Relaxed structures from a DFT study of Rh on Ga's site in Ga3AlP4 (P-43m)

They can include metastable forms and reference structures, such as a clean host or a free molecule. Learned potentials proposed many of the starting structures, and made any amorphous part.

A periodic cell (Al6Ga17P24Rh, charge -2, net moment 2 μB), relaxed in DD-RSH-CAM:
48
Lattice="-5.4595 -5.4595 5.4595 -5.4595 5.4595 5.4595 -5.4595 0 -10.9189" pbc="T T T"
P -6.814 -1.319 -9.547
Ga -8.178 0.036 -8.126
P -9.562 -1.363 -6.806
P -6.878 1.409 -6.754
Ga -8.142 -2.752 -5.495
Al -5.507 0.038 -5.468
Al -10.869 -5.422 -5.448
Al -10.952 -0.043 -5.411
Ga -8.231 2.706 -5.426
P -9.493 -4.051 -4.166
P -6.817 -1.358 -4.091
P -9.587 1.347 -4.067
P -12.193 -1.444 -4.024
Ga -13.594 -0.052 -2.771
Rh -10.916 -2.928 -2.731
Ga -5.474 -2.731 -2.725
Ga -8.238 -0.052 -2.69
Ga -2.728 0.011 -2.729
Ga -10.916 2.738 -2.729
P -6.835 -4.097 -1.352
P -9.639 -1.444 -1.436
P -4.1 -1.355 -1.354
P -12.245 1.347 -1.393
P -6.823 1.367 -1.378
P -9.561 4.142 -1.369
Ga -8.228 -2.673 -0.041
Al -10.881 -0.044 -0.048
Al -5.465 0.019 0.007
Ga -8.2 2.747 -0.021
P -9.545 -4.094 1.349
P -12.272 -1.363 1.348
P -6.822 -1.357 1.366
P -9.567 1.37 1.352
P -4.08 1.364 1.352
P -6.815 4.104 1.355
Ga -10.914 -2.724 2.711
Ga -5.46 -2.724 2.748
Ga -13.655 0.036 2.667
Ga -8.187 0.023 2.73
Ga -5.441 2.729 2.725
P -6.828 -4.094 4.111
P -9.554 -1.356 4.095
P -6.807 1.37 4.108
Ga -8.146 -2.673 5.499
Al -10.91 0.02 5.454
Ga -8.175 2.747 5.48
P -9.55 1.366 6.839
P -9.558 -1.357 9.551

A periodic cell (Al6Ga17P24Rh, charge -3, net moment 1 μB), relaxed in DD-RSH-CAM:
48
Lattice="-5.4595 -5.4595 5.4595 -5.4595 5.4595 5.4595 -5.4595 0 -10.9189" pbc="T T T"
P -6.814 -1.323 -9.543
Ga -8.165 0.045 -8.107
P -6.8 1.447 -6.855
P -9.541 -1.383 -6.792
Ga -8.179 -2.82 -5.454
Al -5.536 0.045 -5.501
Ga -8.206 2.638 -5.478
Al -10.856 -5.419 -5.433
P -9.6 -4.007 -4.088
P -12.249 -1.488 -4.085
P -6.827 -1.375 -4.108
P -9.59 1.312 -4.077
P -4.102 1.351 -4.122
Rh -10.91 -2.737 -2.717
Ga -5.481 -2.729 -2.726
Ga -8.237 -0.079 -2.682
Ga -2.739 0.008 -2.736
Ga -10.924 2.706 -2.736
P -6.846 -4.1 -1.36
P -9.573 -1.455 -1.37
P -12.254 1.312 -1.394
P -6.822 1.372 -1.384
P -9.575 4.137 -1.387
P -4.101 -1.36 -1.348
Ga -8.193 -2.675 0.001
Al -10.876 -0.072 -0.049
Al -5.469 0.022 0.01
Ga -8.215 2.746 -0.037
P -12.311 -1.376 1.322
P -6.828 4.101 1.343
P -6.792 -1.352 1.401
P -9.575 1.373 1.351
P -4.082 1.358 1.351
Ga -13.691 0.054 2.635
Ga -10.94 -2.719 2.679
Ga -8.193 0.029 2.728
Ga -5.446 2.729 2.718
Ga -5.449 -2.729 2.771
P -6.833 -4.114 4.109
P -9.593 -1.35 4.056
P -6.806 1.368 4.105
P -4.098 4.083 4.095
Al -10.921 0.022 5.443
Ga -8.189 -2.676 5.45
Al -5.508 -0.083 5.508
Ga -8.172 2.741 5.487
P -9.559 1.362 6.837
Ga -8.134 -0.09 8.126

A periodic cell (Al6Ga17P24Rh, charge +1, net moment 1 μB), relaxed in DD-RSH-CAM:
48
Lattice="-5.4595 -5.4595 5.4595 -5.4595 5.4595 5.4595 -5.4595 0 -10.9189" pbc="T T T"
P -6.813 -1.338 -9.553
P -6.855 1.468 -6.795
P -9.578 4.119 -6.789
Ga -8.138 -2.687 -5.519
Al -5.437 0.049 -5.473
Al -10.883 -0.029 -5.435
Ga -8.236 2.775 -5.4
P -9.521 -3.993 -4.119
P -6.801 -1.34 -4.128
P -9.571 1.361 -4.08
P -12.194 -1.451 -4.002
Ga -8.202 -0.028 -2.764
Rh -10.918 -2.833 -2.728
Ga -13.635 -0.027 -2.695
Ga -2.727 -0.006 -2.73
Ga -5.461 2.727 -2.703
Ga -10.916 2.751 -2.729
P -9.647 -1.451 -1.45
P -4.094 -1.369 -1.364
P -6.852 1.337 -1.369
P -12.263 1.361 -1.379
P -9.559 4.123 -1.365
Ga -8.199 -2.765 -0.022
Al -10.951 -0.026 -0.02
Al -5.467 -0.006 -0.013
Ga -8.193 2.732 -0.007
P -6.842 -1.365 1.334
P -9.554 1.328 1.33
P -9.556 -4.084 1.376
P -12.286 -1.346 1.39
P -4.122 1.364 1.363
P -6.819 4.089 1.366
Ga -5.45 -2.73 2.703
Ga -8.186 -0.008 2.731
Ga -2.72 0.039 2.711
Ga -10.901 2.728 2.703
Ga -13.649 0.038 2.75
Ga -5.471 2.726 2.755
P -6.816 -4.082 4.083
P -9.532 -1.364 4.125
P -4.086 -1.345 4.075
P -6.817 1.327 4.133
P -12.251 1.367 4.097
Al -5.479 -5.41 5.474
Ga -8.174 -2.765 5.479
Al -10.908 -0.006 5.473
Ga -8.18 2.732 5.466
P -9.524 1.339 6.828

A periodic cell (Al6Ga17P24Rh, charge -4), relaxed in DD-RSH-CAM:
48
Lattice="-5.4595 -5.4595 5.4595 -5.4595 5.4595 5.4595 -5.4595 0 -10.9189" pbc="T T T"
P -6.801 -1.322 -9.531
Ga -8.143 0.03 -8.063
P -6.728 1.43 -6.884
P -9.556 -1.384 -6.759
Al -5.54 0.031 -5.486
Ga -8.137 2.632 -5.52
Ga -8.217 -2.824 -5.388
Al -10.96 -0.046 -5.384
P -6.833 -1.372 -4.07
P -9.554 1.351 -4.085
P -9.62 -4.033 -4.022
P -12.196 -1.429 -4.024
Ga -13.573 -0.045 -2.786
Rh -10.907 -2.733 -2.726
Ga -5.482 -2.719 -2.699
Ga -8.246 -0.049 -2.657
Ga -2.721 0.03 -2.721
Ga -10.906 2.708 -2.721
P -6.855 -4.097 -1.357
P -14.986 -1.372 -1.372
P -9.621 -1.433 -1.419
P -12.258 1.353 -1.362
P -6.79 1.395 -1.37
P -9.556 4.138 -1.366
P -4.094 -1.336 -1.333
Al -10.853 -0.044 -0.059
Ga -8.23 -2.641 -0.042
Al -16.278 0.03 0.047
Al -5.453 0.045 0.035
Ga -8.197 2.753 -0.019
P -9.545 -4.101 1.336
P -12.259 -1.385 1.312
P -6.804 -1.337 1.401
P -9.569 1.395 1.374
P -4.044 1.363 1.373
P -6.809 4.122 1.352
Ga -13.672 0.025 2.62
Ga -10.898 -2.704 2.694
Ga -8.178 0.057 2.743
Ga -5.42 2.741 2.717
Ga -5.462 -2.708 2.785
P -6.814 -4.106 4.141
P -9.555 -1.335 4.083
P -6.787 1.399 4.109
Al -10.911 0.045 5.445
Ga -8.123 -2.642 5.516
Ga -8.162 2.757 5.496
P -9.569 1.395 6.845

A periodic cell (Al6Ga17P24Rh, net moment 2 μB), relaxed in DD-RSH-CAM:
48
Lattice="-5.4595 -5.4595 5.4595 -5.4595 5.4595 5.4595 -5.4595 0 -10.9189" pbc="T T T"
P -6.81 -1.335 -9.549
Ga -8.163 0.057 -8.188
P -9.521 -1.343 -6.829
P -6.829 1.481 -6.815
P -9.582 4.117 -6.793
Ga -8.136 -2.72 -5.501
Al -5.451 0.061 -5.487
Al -10.921 -5.4 -5.434
Al -10.917 -0.056 -5.434
Ga -8.239 2.742 -5.42
P -9.547 -3.982 -4.105
P -6.794 -1.34 -4.129
P -9.576 1.33 -4.078
P -4.091 1.367 -4.083
Rh -10.917 -2.731 -2.727
Ga -13.629 -0.054 -2.729
Ga -8.207 -0.058 -2.732
Ga -2.726 -0.011 -2.73
Ga -10.916 2.733 -2.73
Ga -5.485 2.728 -2.738
P -9.554 -1.473 -1.351
P -4.093 -1.368 -1.354
P -12.256 1.331 -1.382
P -6.845 1.34 -1.375
P -9.563 4.125 -1.371
Ga -8.148 -2.749 0.035
Al -10.917 -0.051 -0.02
Al -5.468 -0.002 -0.003
Ga -8.198 2.733 -0.017
P -9.561 1.343 1.336
P -6.802 -1.36 1.382
P -12.311 -1.344 1.372
P -4.116 1.363 1.358
P -6.819 4.089 1.356
Ga -5.428 -2.729 2.737
Ga -8.188 0.005 2.73
Ga -13.669 0.058 2.726
Ga -10.906 2.732 2.712
Ga -5.467 2.729 2.747
P -6.821 -4.091 4.084
P -9.573 -1.361 4.078
P -6.812 1.339 4.127
P -12.258 1.365 4.1
Ga -8.225 -2.749 5.423
Al -10.909 -0.001 5.463
Ga -8.176 2.733 5.475
P -6.827 -1.476 6.821
P -9.531 1.342 6.833

A periodic cell (Al6Ga17P24Rh, charge -2), relaxed in DD-RSH-CAM:
48
Lattice="-5.4595 -5.4595 5.4595 -5.4595 5.4595 5.4595 -5.4595 0 -10.9189" pbc="T T T"
P -6.815 -1.304 -9.544
Ga -8.154 0.106 -8.137
P -9.503 -1.353 -6.823
P -6.847 1.551 -6.81
Ga -8.11 -2.788 -5.528
Al -5.518 0.096 -5.517
Al -10.881 -5.361 -5.417
Ga -8.289 2.67 -5.413
P -9.55 -3.905 -4.127
P -6.803 -1.355 -4.144
P -9.622 1.272 -4.053
P -4.103 1.354 -4.099
Ga -5.524 2.727 -2.784
Rh -10.929 -2.741 -2.737
Ga -8.252 -0.139 -2.694
Ga -2.741 -0.013 -2.74
Ga -10.929 2.719 -2.74
P -6.822 -4.094 -1.362
P -4.105 -1.373 -1.353
P -12.234 1.274 -1.425
P -6.862 1.335 -1.399
P -9.585 4.155 -1.393
P -9.548 -1.572 -1.34
Al -10.889 -0.128 -0.062
Ga -8.225 2.741 -0.05
Al -5.484 0.007 -0.003
Ga -8.137 -2.718 0.06
P -12.355 -1.354 1.342
P -9.583 1.341 1.313
P -4.12 1.364 1.342
P -6.833 4.085 1.338
P -6.776 -1.354 1.418
Ga -8.201 0.022 2.722
Ga -13.704 0.105 2.658
Ga -10.926 2.727 2.703
Ga -5.471 2.725 2.74
Ga -5.416 -2.734 2.764
P -9.624 -1.355 4.028
P -6.837 -4.107 4.08
P -6.816 1.338 4.13
P -4.139 4.106 4.127
Ga -8.261 -2.719 5.381
Al -10.919 0.008 5.445
Al -5.507 -0.131 5.504
Ga -8.174 2.74 5.491
P -6.849 -1.575 6.784
P -9.536 1.332 6.84
Ga -8.145 -0.139 8.134

A periodic cell (Al6Ga17P24Rh, charge -1, net moment 1 μB), relaxed in DD-RSH-CAM:
48
Lattice="-5.4595 -5.4595 5.4595 -5.4595 5.4595 5.4595 -5.4595 0 -10.9189" pbc="T T T"
P -6.794 -1.281 -9.534
Ga -8.167 0.104 -8.15
P -9.517 -1.335 -6.83
P -6.906 1.52 -6.721
Ga -8.07 -2.716 -5.559
Al -5.481 0.1 -5.469
Al -10.882 -5.36 -5.442
Al -10.931 -0.088 -5.399
Ga -8.291 2.745 -5.354
P -9.452 -3.945 -4.193
P -6.789 -1.334 -4.121
P -12.195 -1.54 -4.025
P -9.604 1.322 -4.041
Ga -13.579 -0.095 -2.751
Rh -10.909 -2.999 -2.728
Ga -8.242 -0.095 -2.701
Ga -2.722 0.006 -2.725
Ga -5.483 2.736 -2.727
Ga -10.91 2.757 -2.726
P -9.629 -1.536 -1.423
P -4.087 -1.362 -1.351
P -12.215 1.321 -1.411
P -6.857 1.343 -1.376
P -9.567 4.179 -1.376
P -6.794 -4.071 -1.341
P -15.035 -1.335 -1.33
Ga -8.183 -2.698 0.006
Al -10.889 -0.085 -0.05
Al -5.464 0.017 -0.001
Ga -8.206 2.76 -0.028
P -9.556 1.345 1.323
P -4.107 1.386 1.35
P -9.54 -4.073 1.381
P -12.303 -1.337 1.381
P -6.799 -1.35 1.376
P -6.815 4.097 1.362
Ga -5.418 -2.723 2.735
Ga -8.181 0.019 2.734
Ga -13.65 0.103 2.7
Ga -10.903 2.735 2.709
Ga -5.458 2.732 2.759
P -6.821 -4.073 4.086
P -9.563 -1.35 4.093
P -6.805 1.343 4.148
Ga -8.179 -2.7 5.461
Al -10.9 0.016 5.47
Ga -8.156 2.759 5.496
P -9.506 1.343 6.844

A periodic cell (Al6Ga17P24Rh, charge +1, atomic moments summing to 0.7 μB), relaxed in r2SCAN:
48
Lattice="-5.4595 -5.4595 5.4595 -5.4595 5.4595 5.4595 -5.4595 0 -10.9189" pbc="T T T"
P -6.896 1.368 -6.886
P -9.586 4.126 -6.785
Ga -8.176 -2.702 -5.461
Al -5.442 0.03 -5.507
Ga -8.216 2.756 -5.456
Al -10.889 -0.025 -5.431
P -6.797 -1.348 -4.127
P -9.546 1.365 -4.092
P -9.597 -3.988 -4.025
P -12.227 -1.451 -4.018
Ga -8.121 0.043 -2.773
Ga -13.65 -0.015 -2.688
Ga -2.748 -0.003 -2.744
Ga -10.917 2.735 -2.733
Rh -10.927 -2.734 -2.637
P -9.508 -1.364 -1.46
P -4.095 -1.379 -1.379
P -12.283 1.368 -1.357
P -6.797 1.387 -1.378
P -9.542 4.094 -1.37
Ga -8.167 -2.752 -0.025
Al -10.918 -0.01 -0.03
Al -5.46 -0.006 -0.016
Al -0.048 0.044 0.041
Ga -8.173 2.722 -0.005
P -9.557 -4.073 1.34
P -6.824 -1.375 1.346
P -9.532 1.337 1.34
P -12.279 -1.353 1.352
P -1.377 -1.373 1.366
P -4.12 1.37 1.373
P -6.829 4.095 1.371
Ga -5.465 -2.761 2.717
Ga -10.893 -2.709 2.732
Ga -13.651 0.012 2.741
Ga -8.167 -0.009 2.726
Ga -2.783 -0.039 2.698
Ga -10.905 2.716 2.698
Ga -5.479 2.732 2.753
P -6.846 -4.098 4.084
P -9.517 -1.357 4.104
P -4.113 -1.39 4.099
P -6.818 1.338 4.126
P -12.259 1.353 4.083
Ga -8.191 -2.76 5.472
Al -10.911 -0.018 5.462
Ga -8.194 2.715 5.455
P -9.534 1.333 6.825
